Simulation summary

| Formula | Symmetry | Method | Result |
|---|---|---|---|
| Nd5CuBi3 | P63/mcm, No. 193 | r2SCAN+rVV10 | states at the Fermi level per eV per atom of its element (Nd 5d) 1.33; states at the Fermi level per eV per atom of its element (Cu 3d) 0.077; states at the Fermi level per eV per atom of its element (Bi 6s) 0.011; states at the Fermi level per eV per atom of its element (Bi 6p) 0.096 |
| Mg3Au2In | Pmc21, No. 26 | r2SCAN meta-GGA | states at the Fermi level per eV per atom of its element (Au 5d) 0.045; states at the Fermi level per eV per atom of its element (In 5s) 0.12; states at the Fermi level per eV per atom of its element (In 5p) 0.43 |
| LaYZn2Ge2 | P63/mmc, No. 194 | r2SCAN meta-GGA | states at the Fermi level per eV per atom of its element (La 5d) 0.42; states at the Fermi level per eV per atom of its element (La 4f) 0.036; states at the Fermi level per eV per atom of its element (Y 4d) 0.29; states at the Fermi level per eV per atom of its element (Zn 3d) 0.008; states at the Fermi level per eV per atom of its element (Ge 4s) 0.003; states at the Fermi level per eV per atom of its element (Ge 4p) 0.080 |
| TiRh2Zn | P4/mmm, No. 123 | r2SCAN meta-GGA | states at the Fermi level per eV per atom of its element (Ti 3d) 0.19; states at the Fermi level per eV per atom of its element (Rh 4d) 0.074; states at the Fermi level per eV per atom of its element (Zn 3d) 0.004 |
| LaNiCu2 | Cmcm, No. 63 | r2SCAN meta-GGA | states at the Fermi level per eV per atom of its element (La 5d) 0.68; states at the Fermi level per eV per atom of its element (La 4f) 0.090; states at the Fermi level per eV per atom of its element (Ni 3d) 0.45; states at the Fermi level per eV per atom of its element (Cu 3d) 0.098 |
| MnPt6Zn5 | Cmmm, No. 65 | r2SCAN meta-GGA | states at the Fermi level per eV per atom of its element (Mn 3d) 0.21; states at the Fermi level per eV per atom of its element (Pt 5d) 0.19; states at the Fermi level per eV per atom of its element (Zn 3d) 0.008 |
| Hf2FeB2 | P4/mbm | r2SCAN meta-GGA | states at the Fermi level per eV per atom of its element (Hf 5d) 0.37; states at the Fermi level per eV per atom of its element (Fe 3d) 0.55; states at the Fermi level per eV per atom of its element (B 2p) 0.11 |
| La3Pt2Zn9 | Immm, No. 71 | r2SCAN meta-GGA | states at the Fermi level per eV per atom of its element (La 5d) 0.94; states at the Fermi level per eV per atom of its element (La 4f) 0.094; states at the Fermi level per eV per atom of its element (Pt 5d) 0.16; states at the Fermi level per eV per atom of its element (Zn 3d) 0.009 |
| Mg2AgZn2 | C2/c, No. 15 | r2SCAN meta-GGA | states at the Fermi level per eV per atom of its element (Ag 4d) 0.025; states at the Fermi level per eV per atom of its element (Zn 3d) 0.004 |
| Ba6RhAu | C2/m, No. 12 | r2SCAN+rVV10 | states at the Fermi level per eV per atom of its element (Ba 5d) 0.71; states at the Fermi level per eV per atom of its element (Rh 4d) 0.089; states at the Fermi level per eV per atom of its element (Au 5d) 0.012 |
| La4CoSb2 | I4/mmm | r2SCAN+rVV10 | states at the Fermi level per eV per atom of its element (La 5d) 0.98; states at the Fermi level per eV per atom of its element (La 4f) 0.092; states at the Fermi level per eV per atom of its element (Co 3d) 0.24; states at the Fermi level per eV per atom of its element (Sb 5s) 0.006; states at the Fermi level per eV per atom of its element (Sb 5p) 0.11 |
| Sc2Fe5C4 | Fmmm, No. 69 | r2SCAN meta-GGA | states at the Fermi level per eV per atom of its element (Sc 3d) 0.94; states at the Fermi level per eV per atom of its element (Fe 3d) 0.92; states at the Fermi level per eV per atom of its element (C 2p) 0.14 |
| Pd14InSb | P4/mmm, No. 123 | r2SCAN meta-GGA | states at the Fermi level per eV per atom of its element (Pd 4d) 0.89; states at the Fermi level per eV per atom of its element (In 5s) 0.046; states at the Fermi level per eV per atom of its element (In 5p) 0.18; states at the Fermi level per eV per atom of its element (Sb 5s) 0.12; states at the Fermi level per eV per atom of its element (Sb 5p) 0.31 |
| CaScOsO6 | P-31c | r2SCAN meta-GGA | states at the Fermi level per eV per atom of its element (Ca 3d) 0.074; states at the Fermi level per eV per atom of its element (Sc 3d) 0.079; states at the Fermi level per eV per atom of its element (Os 5d) 1.34; states at the Fermi level per eV per atom of its element (O 2p) 0.22 |
| LaNi9Si3 | C2/m | r2SCAN meta-GGA | states at the Fermi level per eV per atom of its element (La 5d) 0.33; states at the Fermi level per eV per atom of its element (La 4f) 0.045; states at the Fermi level per eV per atom of its element (Ni 3d) 0.65; states at the Fermi level per eV per atom of its element (Si 3p) 0.31 |
| La2MgIr3Sn4 | P-4m2, No. 115 | r2SCAN meta-GGA | states at the Fermi level per eV per atom of its element (La 5d) 0.72; states at the Fermi level per eV per atom of its element (La 4f) 0.094; states at the Fermi level per eV per atom of its element (Ir 5d) 0.67; states at the Fermi level per eV per atom of its element (Sn 5s) 0.028; states at the Fermi level per eV per atom of its element (Sn 5p) 0.44 |
| Ca2Ni3RuSi4 | P-4m2, No. 115 | r2SCAN meta-GGA | states at the Fermi level per eV per atom of its element (Ca 3d) 0.35; states at the Fermi level per eV per atom of its element (Ni 3d) 0.38; states at the Fermi level per eV per atom of its element (Ru 4d) 0.50; states at the Fermi level per eV per atom of its element (Si 3p) 0.34 |
| Ag8GaAl2 | C2/m, No. 12 | r2SCAN meta-GGA | states at the Fermi level per eV per atom of its element (Ag 4d) 0.053; states at the Fermi level per eV per atom of its element (Ga 4s) 0.083; states at the Fermi level per eV per atom of its element (Ga 4p) 0.60; states at the Fermi level per eV per atom of its element (Al 3p) 0.45 |
| Ca12Bi4N3Se | Im-3m, No. 229 | r2SCAN+rVV10 | states at the Fermi level per eV per atom of its element (Ca 3d) 0.19; states at the Fermi level per eV per atom of its element (Bi 6s) 0.026; states at the Fermi level per eV per atom of its element (Bi 6p) 0.025; states at the Fermi level per eV per atom of its element (N 2p) 0.006; states at the Fermi level per eV per atom of its element (Se 4p) 0.002 |
| HoCo2Ge2 | I4/mmm, No. 139 | r2SCAN meta-GGA | states at the Fermi level per eV per atom of its element (Ho 5d) 0.47; states at the Fermi level per eV per atom of its element (Co 3d) 0.67; states at the Fermi level per eV per atom of its element (Ge 4s) 0.025; states at the Fermi level per eV per atom of its element (Ge 4p) 0.19 |
| Ba3In2Sb4 | C2/m | r2SCAN+rVV10 | states at the Fermi level per eV per atom of its element (Ba 5d) 0.051; states at the Fermi level per eV per atom of its element (In 5s) 0.082; states at the Fermi level per eV per atom of its element (In 5p) 0.061; states at the Fermi level per eV per atom of its element (Sb 5s) 0.008; states at the Fermi level per eV per atom of its element (Sb 5p) 0.11 |
| Y2RuZn2 | Immm, No. 71 | r2SCAN meta-GGA | states at the Fermi level per eV per atom of its element (Y 4d) 0.73; states at the Fermi level per eV per atom of its element (Ru 4d) 0.65; states at the Fermi level per eV per atom of its element (Zn 3d) 0.015 |
| LaCoIrGe2 | I-4m2 | r2SCAN meta-GGA | states at the Fermi level per eV per atom of its element (La 5d) 0.65; states at the Fermi level per eV per atom of its element (La 4f) 0.081; states at the Fermi level per eV per atom of its element (Co 3d) 0.71; states at the Fermi level per eV per atom of its element (Ir 5d) 0.47; states at the Fermi level per eV per atom of its element (Ge 4s) 0.031; states at the Fermi level per eV per atom of its element (Ge 4p) 0.26 |
| Heusler Co2FeGe | Fm-3m, No. 225 | r2SCAN meta-GGA | states at the Fermi level per eV per atom of its element (Co 3d) 0.11; states at the Fermi level per eV per atom of its element (Fe 3d) 0.055; states at the Fermi level per eV per atom of its element (Ge 4s) 0.034; states at the Fermi level per eV per atom of its element (Ge 4p) 0.20 |
| Cu2V7S12 | P-1, No. 2 | r2SCAN meta-GGA | states at the Fermi level per eV per atom of its element (Cu 3d) 0.23; states at the Fermi level per eV per atom of its element (V 3d) 0.34; states at the Fermi level per eV per atom of its element (S 3p) 0.10 |
| La2Ir5Si4 | Fmmm, No. 69 | r2SCAN meta-GGA | states at the Fermi level per eV per atom of its element (La 5d) 0.62; states at the Fermi level per eV per atom of its element (La 4f) 0.092; states at the Fermi level per eV per atom of its element (Ir 5d) 0.31; states at the Fermi level per eV per atom of its element (Si 3p) 0.30 |
| Sr3Ga2SnSi | Imm2, No. 44 | r2SCAN meta-GGA | states at the Fermi level per eV per atom of its element (Sr 4d) 0.35; states at the Fermi level per eV per atom of its element (Ga 4s) 0.044; states at the Fermi level per eV per atom of its element (Ga 4p) 0.21; states at the Fermi level per eV per atom of its element (Sn 5s) 0.003; states at the Fermi level per eV per atom of its element (Sn 5p) 0.15; states at the Fermi level per eV per atom of its element (Si 3p) 0.15 |
| CoIrGe4 | P4/mmm, No. 123 | r2SCAN meta-GGA | states at the Fermi level per eV per atom of its element (Co 3d) 0.67; states at the Fermi level per eV per atom of its element (Ir 5d) 0.31; states at the Fermi level per eV per atom of its element (Ge 4s) 0.058; states at the Fermi level per eV per atom of its element (Ge 4p) 0.26 |
| MgPdTi6S12 | C2/m, No. 12 | r2SCAN meta-GGA | states at the Fermi level per eV per atom of its element (Pd 4d) 0.44; states at the Fermi level per eV per atom of its element (Ti 3d) 1.16; states at the Fermi level per eV per atom of its element (S 3p) 0.12 |
| NaPb2OsO6 | P21/c, No. 14 | r2SCAN meta-GGA | states at the Fermi level per eV per atom of its element (Pb 6s) 0.025; states at the Fermi level per eV per atom of its element (Pb 6p) 0.12; states at the Fermi level per eV per atom of its element (Os 5d) 1.27; states at the Fermi level per eV per atom of its element (O 2p) 0.20 |
| Ni10SnP3 | P-3m1 | r2SCAN meta-GGA | states at the Fermi level per eV per atom of its element (Ni 3d) 0.32; states at the Fermi level per eV per atom of its element (Sn 5s) 0.032; states at the Fermi level per eV per atom of its element (Sn 5p) 0.32; states at the Fermi level per eV per atom of its element (P 3p) 0.17 |
| La3NiIr | C2/m | r2SCAN meta-GGA | states at the Fermi level per eV per atom of its element (La 5d) 0.77; states at the Fermi level per eV per atom of its element (La 4f) 0.076; states at the Fermi level per eV per atom of its element (Ni 3d) 0.20; states at the Fermi level per eV per atom of its element (Ir 5d) 0.14 |